First-principles data

Formula; Symmetry; System; Theory; Remark; Reorganization energy in charge state 0, from the optimized geometry of charge state -1 [eV]
monoclinic HfO2; P21/c; Si on Hf's site, net spin 0 μB at charge 0 and 1 μB at charge -1, in a metastable form at charge 0; HSE06; such values missed their lab check; 2.11